Simulation summary

[r2SCAN+D3(BJ)] Zr₂TiS₂Se₄ (P3m1, trigonal), neutral selenium monovacancy (site 2 of 4), 36-atom cell, from the pure elements: defect formation enthalpy ΔHf = 3.78 eV
[DFT (PBEsol)] Ni4GeSi (P4mm), neutral Ni vacancy (5-fold site), 24-atom cell, from the pure elements: defect formation enthalpy ΔHf = 1.02 eV
[hybrid DFT (HSE06)] Sr₂IrAuIn₄ (Amm2, orthorhombic), neutral indium monovacancy (12-fold site), 32-atom cell, from the pure elements (remark: doubtful: it includes the strain energy of another functional's geometry): defect formation enthalpy ΔHf = 1.81 eV
[DFT (PBEsol)] Y₂CS (R-3m, rhombohedral), neutral sulfur self-interstitial, 28-atom cell, from the pure elements: defect formation enthalpy ΔHf = 1.43 eV
[AM05] Ca₃Zn (Cmcm, orthorhombic), neutral zinc self-interstitial, 24-atom cell, Ca-rich (remark: doubtful: it includes the strain energy of another functional's geometry): defect formation enthalpy ΔHf = 0.40 eV
[SevenNet-0 (machine-learned potential)] Co6GaAl5 (Cmmm), neutral Co vacancy (next to 6 Al and 2 Ga), 36-atom cell, from the pure elements: defect formation enthalpy ΔHf = 0.79 eV
[DFT (r2SCAN)] Ag₂CoSn₃Se₈ (R-3m, rhombohedral), neutral tin monovacancy, 28-atom cell, from the pure elements (remark: doubtful: it includes the strain energy of another functional's geometry): defect formation enthalpy ΔHf = 3.11 eV
[r2SCAN-L] Sc₆Rh₅Ge (Immm, orthorhombic), neutral rhodium monovacancy (site 3 of 3), 24-atom cell, from the pure elements (remark: doubtful: it includes the strain energy of another functional's geometry): defect formation enthalpy ΔHf = 1.94 eV
[hybrid DFT (HSE06)] Ba2Sr3InGa5 (P-6m2), neutral Ga vacancy (3-fold site), 33-atom cell, from the pure elements (remark: doubtful: it includes the strain energy of another functional's geometry): defect formation enthalpy ΔHf = 1.29 eV
[hybrid DFT (HSE06)] La₂Pd₃Ge₅ (C2/c, monoclinic), neutral germanium monovacancy (site 1 of 3), 40-atom cell, from the pure elements (remark: doubtful: it includes the strain energy of another functional's geometry): defect formation enthalpy ΔHf = 1.07 eV
[DFT (r2SCAN)] TaCo₄Ag (F-43m, cubic), neutral oxygen interstitial, 24-atom cell, from the pure elements: defect formation enthalpy ΔHf = -0.80 eV
[r2SCAN+rVV10] CaNi₄Au₈ (C2/m, monoclinic), neutral calcium-on-nickel antisite, 26-atom cell, from the pure elements (remark: doubtful: it includes the strain energy of another functional's geometry): defect formation enthalpy ΔHf = -0.29 eV
[DFT (r2SCAN)] HfMnIr₂Co₂Al₂ (P-4m2, tetragonal), neutral cobalt-on-hafnium antisite, 32-atom cell, from the pure elements: defect formation enthalpy ΔHf = 2.18 eV
[MACE-MPA-0 (machine-learned potential)] YSc4AlN6 (P3m1), neutral Y-on-Al antisite, 48-atom cell, from the pure elements: defect formation enthalpy ΔHf = -0.19 eV
[DFT (r2SCAN)] Pb3Sn2S4Se (Imm2), neutral Sn vacancy (site 2 of 2), 30-atom cell, from the pure elements: defect formation enthalpy ΔHf = 0.87 eV
[hybrid DFT (HSE06)] Ag₄BiSb (F-43m, cubic), neutral silver monovacancy, 24-atom cell, from the pure elements (remark: doubtful: it includes the strain energy of another functional's geometry): defect formation enthalpy ΔHf = 0.50 eV